First-principles data

When ZrTiCo2Ge2 (Cm) is calculated with DFT-HSE06, the DOS within ~0.4 eV of E_F is 0.407 states/eV per atom and the ΔH_mix relative to TiCoGe (P63mc) and ZrCoGe (P63mc) is -18.53 meV per atom.
When Mg2Cd2HgSeTe4 (Cm) is calculated with MACE-MPA-0+D3(BJ) (machine-learned potential), the B_0 is 39 GPa.
We ran PET-MAD-S 1.6+D3(BJ) (machine-learned potential) on B4TeSe3S4 (P1) and found that its B_0 is 12 GPa.
We ran PBEsol+DMFT on Cl incorporated on the O sublattice in BaTaRhO6 (P312) (doped with 16.7% chlorine) and found that its largest long-lived d-shell local moment in the paramagnetic state is 0.758 μ_B and its highest instantaneous on-site magnetic moment of the d electrons is 1.391 μ_B.
We ran HSE12s on Ti6Rh7Al16 (Fm-3m) and found that its DOS within ~0.4 eV of E_F is 0.441 states/eV per atom.
When Pb3S2Se (Cm) is calculated with DFT-r2SCAN, the cell length a is 16.96 angstrom, the lattice constant b is 4.166 angstrom and the unit-cell parameter c is 10.51 angstrom.
We ran DFT-r2SCAN on Bi incorporated on the Si sublattice in tetragonal yttrium disilicide (1/20 substitution) and found that its DOS within ~0.4 eV of E_F is 0.385 states/eV per atom.
We ran vdW-DF-C09 on a neutral As-on-Au antisite in LaAuAs (P3m1) (27-atom cell, μ_i = μ_i(pure element)) (remark: doubtful: it includes the strain energy of another functional's geometry) and found that its formation enthalpy is 0.28 eV.
We ran DFT-r2SCAN on a neutral Mg vacancy (site 1 of 3) in Mg3CdZn2Te6 (Cm) (36-atom cell, μ_i = μ_i(pure element)) and found that its formation enthalpy is 4.14 eV.
We ran r2SCAN+rVV10 on Cd5S4Se (I-4) and found that its V/N is 25.7 Å3/atom.
When Ti3Fe5RuSi2Ge (Cm) is calculated with DFT-r2SCAN, the E_f is -0.51 eV/atom.
We ran DFT-PBEsol on As incorporated on the Sn sublattice in ZrCuSn (P-6m2) (1/12 substitution) and found that its DOS within ~0.4 eV of E_F is 0.444 states/eV per atom.
We ran HISS on a thin (10-10)-oriented layer of Ni6Zn2Ge (around 12 Å in thickness, indices relative to the ordered structure's axes, outermost Ni exchanged for Au) and found that its theoretical energy gap is 0.00 eV.
We ran DFT-HSE06 on the (100) facet of LaAg3Al (I4mm) (8.6 Å thick film) (remark: doubtful) and found that its DOS within ~0.2 eV of E_F is 0.448 states/eV per atom.
We ran DD-PBE0 on Be2SeTe (I-42d) and found that its theoretical widest gap in the density of states around E_F is 3.092 eV and its theoretical energy of the lowest unoccupied state relative to the highest occupied state is 3.092 eV.
When the (101) facet of Ir2AuSi2 (I4/mmm) (10.4 Å thick film) is calculated with r2SCAN+SOC, the vacuum work function is 4.65 eV.
We ran DFT-PBEsol on Cd incorporated on the Sn sublattice in Y4Zn3Sn (R-3m) (doped with 25% cadmium) and found that its DOS within ~0.4 eV of E_F is 0.763 states/eV per atom.
When Te incorporated on the Ta sublattice (site 1 of 2) in 4Hb-tantalum disulfide (P63/mmc) (doped with 25% tellurium) is calculated with DFT-r2SCAN, the DOS within ~0.4 eV of E_F is 0.473 states/eV per atom.
When the (101) facet of Zr3PdZn2 (P4/mmm) (12.5 Å thick film) is calculated with DFT-r2SCAN, the vacuum work function is 3.95 eV.
We ran DFT-HSE06 on a thin (001)-oriented layer of PtPd3Ag2 (around 8 Å in thickness, indices relative to the ordered structure's axes, outermost Ag exchanged for Au) and found that its vacuum work function is 5.24 eV.
We ran DFT-r2SCAN on the (010) facet of Ba2PtAs2 (C2/m) (8.5 Å thick film) and found that its average distance from each atom to its closest neighbor is 2.757 angstrom, its extent of the slab's atomic coordinates along the surface normal is 6.878 angstrom and its shortest nearest-neighbor distance is 2.435 angstrom.
We ran SOGGA on the (11-20) surface of CuGePS (R3m) (9.3 Å film) and found that its theoretical energy gap is 0.20 eV.
We ran r2SCAN+SOC on a neutral Ca vacancy in Ca2YCu9 (C2/m) (36-atom cell, μ_i = μ_i(pure element)) (remark: doubtful: it includes the strain energy of another functional's geometry) and found that its formation enthalpy is 0.85 eV.
When Ti2C (dititanium carbide) (P-3m1) is calculated with AM05, the V/N is 13.0 Å3/atom.
We ran HSEsol on the (010) surface of TiCu2 (Cmcm) (9.0 Å film) and found that its DOS within ~0.4 eV of E_F is 0.432 states/eV per atom.
We ran DFT-HSE06 on the (001) facet of SrCuSn2 (Cmcm) (6.8 Å thick film) and found that its vacuum work function is 4.09 eV.
When the (101) facet of Li4SSe (P4/mmm) (10.0 Å thick film) is calculated with DFT-HSE06, the theoretical energy gap is 4.13 eV.
When Ta3W4N7 (P-6m2) is calculated with DFT-HSE06, the B_0 is 397 GPa.
When IrCo6 (P-6m2) is calculated with DFT-PBEsol, the cell length a is 2.540 angstrom and the unit-cell parameter c is 27.92 angstrom.
We ran r2SCAN+D4 on the (100) facet of AgIBr2 (C2/m) (11.0 Å thick film) and found that its surface energy σ is 0.18 J/m².
We ran DFT-r2SCAN on KLiBr2 (Cmcm) and found that its average electron effective mass is 0.39 m_e.
When the (100) facet of YTaO4 (yttrium tantalate) (Pmn21) (3.5 Å thick film) is calculated with DFT-HSE06, the theoretical energy gap is 5.30 eV. In experiments on bulk YTaO4 (phase not stated), the optical gap is 5.0 eV (luminescence excitation spectrum).